DFT results

Q: What does r²SCAN ΔSCF on r²SCAN+rVV10 geometries give for a C atom (in C6H19AlN3; bonded to 3 H and N; C-N 1.48 Å; one of 2 alike) of reacted Al(NMe2)3 (turned into C6H19AlN3 (with H from the slab, on O)) on SiO2(101) (α-cristobalite, single SiOH: 4.9 nm⁻²) (coverage 0.61 per nm²) (remark: its lab check passed, but had no case like this; other products may be lower)?
A: The C 1s BE (vs. E_vac of the adsorbate-free surface, one-point calibration to experiment) is 291.84 eV.